DFT results

We ran r2SCAN on the (105) surface of HoRhGe2 (Immm) and found that its workfunction is 4.2 eV.
When the (101) face of Fe₃Ni (P4/mmm) is calculated with r2SCAN, the workfunction is 4.2 eV.
When the (310) face of Dy₃PbC (Pm-3m) is calculated with r2SCAN, the workfunction is 2.9 eV.
When the (101) face of Mg₂AuGa₈ (P4/mmm) is calculated with r2SCAN, the workfunction is 4.0 eV.
We ran r2SCAN on the (310) surface of Hf3Ag (Pm-3m) and found that its workfunction is 3.7 eV.
When the (100) face of TiZnSb₂ (I-42d) is calculated with r2SCAN, the workfunction is 4.6 eV.
When the (011) face of YB₂C₄ (Cmmm) is calculated with r2SCAN, the workfunction is 2.7 eV.
We ran r2SCAN on the (0001) face of IrSn (P-62m) and found that its workfunction is 4.6 eV.
When the (114) face of SrCu₂Ga₈ (I4/mmm) is calculated with r2SCAN, the workfunction is 4.1 eV.
We ran r2SCAN on the (0001) face of La₂NiOs₃ (R-3m) (NM calculation) and found that its workfunction is 2.2 eV.
We ran r2SCAN on the (11-26) face of Hf₃CN (R-3) and found that its workfunction is 3.3 eV.
We ran r2SCAN on the (012) surface of K5O (Pmmn) and found that its workfunction is 2.3 eV.
When the (10-12) face of Rh₂IrTe₃ (P6₃/mmc) is calculated with r2SCAN+rVV10, the workfunction is 4.7 eV.
When the (102) face of CoZn₂Al₆ (I4/mmm) (NM calculation) is calculated with r2SCAN, the workfunction is 4.3 eV.
We ran r2SCAN+rVV10 on the (321) surface of In4Se (I4/m) and found that its workfunction is 4.1 eV.
When the (114) surface of TiW3 (Immm) is calculated with r2SCAN, the workfunction is 4.3 eV.